DFT results

We ran LDA on TiCo6Si3Ge3 (P3m1, No. 156) and found that its DOS within ~0.4 eV of EF is 0.723 states/eV per atom and its maximum atom-resolved spin moment is 0.000 Bohr magnetons.
We ran r2SCAN on Co9S8 (I4/mmm) and found that its DOS within ~0.4 eV of EF is 0.409 states/eV per atom.
When ordered Si0.5Ge0.5 (C2/c, No. 15) is calculated with PBEsol, the DOS within ~0.4 eV of EF is 0.188 states/eV per atom.
We ran PBE on a neutral Li vacancy (next to 1 Co, 5 Li and 4 N) in Li3CoN2 (C2/c) (24-atom cell) and found that its DOS within ~0.4 eV of EF is 0.394 states/eV per atom, its spin polarization near the Fermi level is -7.24 %, its total spin moment per cell is 1.887 Bohr magnetons and its maximum atom-resolved spin moment is 0.400 Bohr magnetons.
When LaNbInC (P63mc, No. 186) is calculated with rVV10, the DOS within ~0.4 eV of EF is 0.655 states/eV per atom.
When a neutral Si vacancy (V_{Si}) (next to 1 Mo, 5 Si and 4 W) in ordered W0.6Mo0.4Si2 (C2/m, No. 12) (30 atoms per supercell) is calculated with SCAN, the DOS within ~0.4 eV of EF is 0.332 states/eV per atom.
We ran PBE on a neutral W-on-Ru antisite defect (W_{Ru}) in WRu (P-6m2, No. 187) (36 atoms per supercell) and found that its DOS within ~0.4 eV of EF is 0.910 states/eV per atom.
We ran r2SCAN on Bi on the Sn site (Bi_{Sn}) in Cs4Au7Sn2 (R-3m, No. 166) (1-in-4 replacement) and found that its DOS within ~0.4 eV of EF is 0.288 states/eV per atom.
When ordered In0.5Ga0.5Te (R-3m, No. 166) is calculated with PBE, the DOS within ~0.4 eV of EF is 0.409 states/eV per atom.
We ran PBEsol on a neutral Al-on-Ge antisite in LaAlGe (I41md) (30-atom cell) and found that its DOS within ~0.4 eV of EF is 0.303 states/eV per atom.
When Mo on the W site (Mo_{W}) in delta-WN (P-6m2, No. 187) (1-in-18 replacement) is calculated with LAK, the DOS within ~0.4 eV of EF is 0.514 states/eV per atom.
We ran PBE+D3(BJ) on a neutral P-on-As antisite defect (P_{As}) (site 8 of 8) in As4P (Cm, No. 8) (30 atoms per supercell) and found that its DOS within ~0.4 eV of EF is 0.141 states/eV per atom.
We ran PBE on Zr substituting for Hf in Hf2Ge (I4/mcm) (6.25% Zr) and found that its DOS within ~0.4 eV of EF is 0.437 states/eV per atom.
We ran r2SCAN on a neutral Al vacancy (V_{Al}) in ordered MgAl0.5In0.5 (P2/m, No. 10) (32 atoms per supercell) and found that its DOS within ~0.4 eV of EF is 0.369 states/eV per atom.
When CsCl-type AlNi is calculated with PBEsol, the DOS within ~0.4 eV of EF is 0.448 states/eV per atom.
We ran PBEsol on Ti4CrMoN6 (C2/m, No. 12) and found that its DOS within ~0.4 eV of EF is 0.457 states/eV per atom, its spin polarization near the Fermi level is 4.73 % and its maximum atom-resolved spin moment is 1.759 Bohr magnetons.
We ran PBE on Ga substituting for Al in VAl (P4/mmm) (25% Ga) and found that its DOS within ~0.4 eV of EF is 0.762 states/eV per atom.
When InW (Pm-3m, No. 221) is calculated with rSCAN, the DOS within ~0.4 eV of EF is 0.948 states/eV per atom, the Drude plasma energy ħω_p averaged over directions is 6.426 eV and the (ρλ)_avg over directions is 7.346 10⁻¹⁶ Ω m².
We ran PBE on a neutral Na-on-Ti antisite in O3-NaTiO2 (R-3m) (28-atom cell) and found that its DOS within ~0.4 eV of EF is 0.336 states/eV per atom, its spin polarization near the Fermi level is 18.29 %, its total spin moment per cell is 2.37 Bohr magnetons and its maximum atom-resolved spin moment is 0.333 Bohr magnetons.
We ran PBE on Y on the La site (Y_{La}) in tetragonal LaC2 (1-in-8 replacement) and found that its DOS within ~0.4 eV of EF is 0.335 states/eV per atom.
We ran PBE on Mg on the Cd site (Mg_{Cd}) (12-fold site) in KCd13 (Fm-3c, No. 226) (1-in-26 replacement) (remark: doubtful: the k-mesh, or the interpolation on it, may be too coarse) and found that its DOS within ~0.4 eV of EF is 0.231 states/eV per atom.
We ran PBEsol on a sheet of HfSnSe4 and found that its DOS within ~0.4 eV of EF is 0.224 states/eV per atom.
We ran AM05 on a substitutional Hf atom (Hf_{Zr}) in hcp Zr (1-in-36 replacement) and found that its DOS within ~0.4 eV of EF is 1.048 states/eV per atom.
We ran AM05 on PtCuAl4 (R-3m, No. 166) and found that its DOS within ~0.4 eV of EF is 0.349 states/eV per atom.